Crystal & Space group & Case & experimental value & Functional & Result \\
\hline
Cd2ZnTe3 & Imm2, No. 44 & (010) surface, thickness t = 13.5 Å & - & bond-order (force field) & surface energy 0.59 J/m2 \\
NaCrSSe & R3m, No. 160 & neutral missing sodium atom (VNa), 28-atom supercell, referenced to the pure elements & - & PBE & formation energy 1.96 eV \\
BaS & P63/mmc, No. 194 & (11-20) surface, thickness t = 6.6 Å & BaS (cubic, Fm-3m): ionisation energy = 4.9 eV (298 K, photoelectric threshold) & WC & ionization energy 3.40 eV \\
Bi & - & (11-20) film, about 12 Å thick, with Sn for the outermost Bi & - & PBEsol & density of states within about 0.2 eV of the Fermi level 0.608 states/eV per atom \\
Na2Te & Pnma, No. 62 & (010) surface, thickness t = 7.2 Å & - & MACE-MPA-0 (machine-learned potential) & surface energy 0.34 J/m2 \\
TiTaCN & R3m, No. 160 & (11-20) surface, thickness t = 4.6 Å & - & PBEsol & work function 3.96 eV \\
GeSiO4 & P21/c, No. 14 & (010) surface, thickness t = 8.7 Å & - & SevenNet-0+D3(BJ) (machine-learned potential) & surface energy 1.29 J/m2 \\
Pt4S3Se5 & P3m1, No. 156 & sulfur-site chlorine (ClS) (site 1 of 3), 1 in every 9 substituted & - & r2SCAN+D3(BJ) & lattice constant a 3.671 Å; lattice constant c 20.72 Å; mean distance from the doped site to its 3 nearest neighbours 2.574 Å; change in volume per atom 0.291 % \\
MgZnO2 & R-3m & (10-10) surface, 4.3 Å film & - & PBEsol & surface energy 1.98 J/m2 \\
AuCuSn2 & - & (10-10)-oriented film, approx. thickness 7 Å, Sb instead of the outermost Sn & - & RPBE+D3 & calculated band gap 0.00 eV \\
B2NP & R3m, No. 160 & neutral missing phosphorus atom (VP), 52 atoms/cell & - & HSE06@PBE & calculated widest gap near the Fermi level 1.740 eV; calculated gap between filled and empty levels 1.740 eV; largest spin moment on one atom 0.156 μB \\
ScInN2 & P4/mmm, No. 123 & - & - & r²SCAN & volume 12.0 Å³/atom \\